Computed values

According to rev-vdW-DF2, Mg2CdN2 (I4/mmm) has a D(E) averaged from about 0.2 eV below to about 0.2 eV above EF of 0.208 states/eV per atom.

At the rMS-RPBEl level, HgCu2Sr2O2Se2 (I4/mmm) shows a D(E) averaged from about 0.2 eV below to about 0.2 eV above EF of 0.057 states/eV per atom.

At the HSE level, CaPdAu6 (I4/mmm) shows a D(E) averaged from about 0.2 eV below to about 0.2 eV above EF of 0.244 states/eV per atom.

According to GGA-PBEsol, Na5Ge2 (R-3m) has a D(E) averaged from about 0.2 eV below to about 0.2 eV above EF of 0.269 states/eV per atom, an isotropic shear modulus μ (Hill approximation) of 10.06 GPa, a Young's modulus (Voigt–Reuss–Hill average) of 25.86 GPa, an elastic modulus C11 of 44.92 GPa, an elastic modulus C12 of 14.96 GPa and an elastic modulus C13 of 2.30 GPa.

At the LDA level, VCuAl2 (P4/mmm) shows a D(E) averaged from about 0.2 eV below to about 0.2 eV above EF of 0.397 states/eV per atom and a mean Fermi speed of 3.838 10⁵ m/s.

According to r2SCAN+D3(BJ)-ATM, SnZnPtRh (Pmmm) has a D(E) averaged from about 0.2 eV below to about 0.2 eV above EF of 0.262 states/eV per atom.

At the r²SCAN level, Ge3C (P-3m1) shows a D(E) averaged from about 0.2 eV below to about 0.2 eV above EF of 0.092 states/eV per atom.

At the r2SCAN+rVV10 level, Pt5Ru (Cmmm) (on the lattice of RuIr5) shows a D(E) averaged from about 0.2 eV below to about 0.2 eV above EF of 1.340 states/eV per atom.

At the MS0 level, SnMgBa (P4/nmm) shows a D(E) averaged from about 0.2 eV below to about 0.2 eV above EF of 0.113 states/eV per atom.

At the AM05 level, Pt2NbMg (P4/mmm) (remark: doubtful) shows a D(E) averaged from about 0.2 eV below to about 0.2 eV above EF of 0.403 states/eV per atom and a mean Fermi speed of 5.911 10⁵ m/s.

At the r²SCAN level, Ga5ZnTi2 (Cmmm) shows a D(E) averaged from about 0.2 eV below to about 0.2 eV above EF of 0.532 states/eV per atom, an isotropic shear modulus μ (Hill approximation) of 79.21 GPa, a Young's modulus (Voigt–Reuss–Hill average) of 192.4 GPa, a polycrystalline Poisson's ratio ν (Hill average) of 0.214, an isotropic aggregate VP of 5.630 km/s and a polycrystalline transverse sound velocity of 3.395 km/s.

At the GGA-PBEsol level, ordered Sn0.5Ge0.4Si0.1 (Imm2) (at 6 GPa) shows a D(E) averaged from about 0.2 eV below to about 0.2 eV above EF of 0.076 states/eV per atom.

At the PBEsol+SOC level, MoTeS4 (P2/m) (+2% biaxial strain in the (100) plane) shows a D(E) averaged from about 0.2 eV below to about 0.2 eV above EF of 0.361 states/eV per atom, a highest spin moment of any atom of 1.654 μB and a maximum on-site orbital magnetic moment (absolute value) of 0.052 μB.

According to r2SCAN+D3(BJ), MgAuAl (Cmcm) has a D(E) averaged from about 0.2 eV below to about 0.2 eV above EF of 0.272 states/eV per atom.

According to HSE, Ru2GaAl (Fm-3m) (on the lattice of Co2GaAl) has a D(E) averaged from about 0.2 eV below to about 0.2 eV above EF of 0.527 states/eV per atom and a mean Fermi speed of 7.182 10⁵ m/s.

According to SG4, D0a Cu3Ti (-1.5% uniaxial strain along [100], other dimensions held) has a D(E) averaged from about 0.2 eV below to about 0.2 eV above EF of 0.648 states/eV per atom, an E_strain of 2.883 meV/atom and a σ_uniaxial (tensile > 0) of -4.620 GPa.

At the optB86b-vdW level, Pb2FeMnLa (I-4m2) (remark: not the ground state) shows a D(E) averaged from about 0.2 eV below to about 0.2 eV above EF of 1.048 states/eV per atom, a spin polarization ratio near the Fermi energy of -44.66 % and a highest spin moment of any atom of 3.551 μB.

According to GGA-PBEsol, Pb2HfNbO6 (R3m) has a D(E) averaged from about 0.2 eV below to about 0.2 eV above EF of 0.431 states/eV per atom.

According to WC, Pd2Ni2GeSi (P4mm) has a D(E) averaged from about 0.2 eV below to about 0.2 eV above EF of 0.156 states/eV per atom.

According to optB88-vdW, GaNbTiC (P-3m1) has a D(E) averaged from about 0.2 eV below to about 0.2 eV above EF of 0.348 states/eV per atom.

According to MVS, Hf3GeSn2 (P3m1) (on the lattice of Pb3GeSn2) (remark: doubtful: a control may not isolate what it is meant to, or may not be quite as described) has a D(E) averaged from about 0.2 eV below to about 0.2 eV above EF of 0.643 states/eV per atom.

According to BEEF-vdW, TaCu3 (I4/mmm) (on the lattice of TaNi3) has a D(E) averaged from about 0.2 eV below to about 0.2 eV above EF of 0.682 states/eV per atom and a mean Fermi speed of 3.504 10⁵ m/s.

At the r²SCAN level, Y4ZnSi3 (P4/mmm) shows a D(E) averaged from about 0.2 eV below to about 0.2 eV above EF of 0.723 states/eV per atom.

At the HISS+SOC level, CuNiSr2Sb2 (P-6m2) (+2.4% biaxial strain in the (0001) plane) shows a D(E) averaged from about 0.2 eV below to about 0.2 eV above EF of 0.238 states/eV per atom, an E_strain of 13.62 meV/atom and an average in-plane stress (tensile positive) of 3.378 GPa.

At the GGA-PBEsol level, CoPt (P4/nmm) shows a D(E) averaged from about 0.2 eV below to about 0.2 eV above EF of 0.965 states/eV per atom, a mean Fermi speed of 3.919 10⁵ m/s, a spin polarization ratio near the Fermi energy of -45.82 %, an isotropic shear modulus μ (Hill approximation) of 116.1 GPa, a Young's modulus (Voigt–Reuss–Hill average) of 303.0 GPa and an elastic modulus C11 of 479.6 GPa. In the lab, CoPt (phase not stated) shows a Young's modulus of 196.13 GPa (tempered after quenching, partly ordered).

According to HSE, NiB (Cmcm) (-3% uniaxial strain along [010]) has a D(E) averaged from about 0.2 eV below to about 0.2 eV above EF of 0.186 states/eV per atom, a mean Fermi speed of 6.528 10⁵ m/s, an E_strain of 8.687 meV/atom and a σ_uniaxial (tensile > 0) of -12.53 GPa.

At the r2SCAN+D3(BJ)+SOC level, ZnPtZr (Cmcm) shows a D(E) averaged from about 0.2 eV below to about 0.2 eV above EF of 0.470 states/eV per atom.

According to AM05, ordered PbSi0.25Ge0.75 (P3m1) (-1.5% biaxial strain in the (10-10) plane) has a D(E) averaged from about 0.2 eV below to about 0.2 eV above EF of 0.154 states/eV per atom, an E_strain of 3.804 meV/atom and an average in-plane stress (tensile positive) of -1.289 GPa.

According to HISS, AlCuRu2 (Fm-3m) has a D(E) averaged from about 0.2 eV below to about 0.2 eV above EF of 0.974 states/eV per atom and a mean Fermi speed of 4.065 10⁵ m/s.

According to HSE, ordered W0.5Mo0.5Pt (Pmmm) has a D(E) averaged from about 0.2 eV below to about 0.2 eV above EF of 0.553 states/eV per atom and a mean Fermi speed of 5.624 10⁵ m/s.

At the r²SCAN level, ZnTi4 (I4/mmm) (+2.4% biaxial strain in the (100) plane, other dimensions held) shows a D(E) averaged from about 0.2 eV below to about 0.2 eV above EF of 1.224 states/eV per atom, an E_strain of 15.46 meV/atom and an average in-plane stress (tensile positive) of 5.954 GPa.

According to BEEF-vdW, MgSrSi3 (I-4m2) has a D(E) averaged from about 0.2 eV below to about 0.2 eV above EF of 0.302 states/eV per atom.